Task: estimate the PBEsol ΔSCF on r²SCAN+rVV10 geometries result for a surface Ru atom (bonded to H, 6 Al and 4 Ru, and to C of the adsorbate; 0.1 Å above the adsorbate-free surface's top heavy atom) beside reacted SiHMe3 (split into C2H6Si (on Ru), H (on Ru) and CH3 (on Ru)) on bare (110) face of RuAl (adsorbed at an areal density of 1.00/nm²) (remark: its lab check passed, but had no case like this; other products may be lower).
Answer: ruthenium 3d5/2 core-electron binding energy shift (ΔCEBE) from the same level in the substrate 0.12 eV